Q: What does r²SCAN on HSE06 geometries give for C on Si's site next to Si on C's site in 4H-SiC [P63mc] (4H polytype, charge +1, spin 1/2, on the hexagonal site of C and the quasi-cubic site of Si, about Cs symmetry, nucleus: Si with 3 C at 1.85 to 1.87 Å and 1 Si at 2.26 Å, 2.26 Å from the atom with the most spin, mean of 2 alike) (remark: the isotropic part lacks core polarization)?
A: The isotropic ²⁹Si hyperfine coupling a is -12.7 MHz and the axial ²⁹Si hyperfine coupling b (A∥ = a + 2b) is -14.6 MHz.